rev-vdW-DF2 gives neutral Zn on the Ga site in GaIr$_{2}$Zn in P4/mmm (32 atoms per supercell, pure elements as reference) (remark: doubtful: it includes the strain energy of another functional's geometry) a defect formation enthalpy ΔH$_{f}$ of 0.58 eV.
MACE-MPA-0 (machine-learned potential) gives a neutral N interstitial defect in InIr$_{2}$O$_{6}$ in P$\bar{3}$1m (27 atoms per supercell, pure elements as reference) a defect formation enthalpy ΔH$_{f}$ of 2.24 eV.
DFT-r2SCAN predicts that a neutral S interstitial in ScPd5S in P4/mmm (28-atom cell, from the pure elements) has a defect formation enthalpy ΔH$_{f}$ of 1.38 eV.
WC predicts that a neutral Ba vacancy defect (9-fold site) in Ba$_{3}$S$_{7}$Ti$_{2}$ in I4/mmm (24 atoms per supercell, pure elements as reference) (remark: doubtful: it includes the strain energy of another functional's geometry) has a defect formation enthalpy ΔH$_{f}$ of 6.95 eV.
PET-OMat-S (machine-learned potential) predicts that neutral N on the C site in Au$_{3}$C$_{6}$KN$_{6}$Ni in P312 (34 atoms per supercell, pure elements as reference) has a defect formation enthalpy ΔH$_{f}$ of 0.14 eV.
DFT-PBEsol gives neutral Se on the S site (site 2 of 2) in Cd$_{5}$S$_{2}$Se$_{4}$Zn in Cm (36 atoms per supercell, pure elements as reference) a defect formation enthalpy ΔH$_{f}$ of 0.18 eV.
DFT-r2SCAN predicts that a neutral native O interstitial in OPScSr in Pmc2$_{1}$ (32 atoms per supercell, pure elements as reference) has a defect formation enthalpy ΔH$_{f}$ of -2.67 eV.
SevenNet-l3i5 (machine-learned potential) predicts that neutral Vac_Mg in hexagonal cesium magnesium tribromide (CsMgBr3) in P6_3/mmc, #194 (relative to the pure elements, supercell of 30 atoms) has a defect formation enthalpy ΔH$_{f}$ of 4.78 eV.